DFT results

Calculations on the etch step (*Ge)(*Si)(*SiH)SiH + H(g) → (*Si)(*SiH)SiH2 + *Ge• (H• breaking the Si-Ge back bond, from the Si side; Ge in place of one of the site's Si neighbours) on Si(100)-(2×1):H with one H on each dimer atom (lateral cell area of 1.18 nm²) with r²SCAN+rVV10 yield a zero-point correction to the reaction energy (from the separated reactants to the product) of 0.19 eV. With r²SCAN+rVV10, we obtain for the reaction Al-N + H2O → Al-OH + H-N of one molecule with one Al-N bond in amorphous Al3O3N (at one 1.87 Å bond picked for a low transition state, with the attacked Al bonded to 3 O and 1 N, and the leaving N to 4 Al at angles of 87°, 116° and 129° to the bond) (remark: a learned potential made the glass; other bonds change too; the attacked bond doesn't fully break) a zero-point correction to the reaction energy (from the free gas and the empty glass) of 0.13 eV.